1. trigonal Ti2CoPt2Si4 (P-3m1): MACE-MPA-0 (machine-learned potential) average volume per atom 16 A^3/atom
2. rhombohedral MgLa2HfO6 (R3): PBEsol average volume per atom 13 A^3/atom